formula	space group	functional	remark	softest optical mode frequency at q = 0 (negative if unstable) [cm⁻¹]
CS14	R-3m, No. 166	DFT-LDA	-	47.35
FeNi2Ta	P4/mmm, No. 123	hybrid DFT (HSE06)	doubtful: the cell isn't fully relaxed	74.29
As4GeIn2Zn	I-42m, No. 121	SG4	-	51.45
GaPt6Ta	P4/mmm, No. 123	hybrid DFT (HSE06)	-	79.51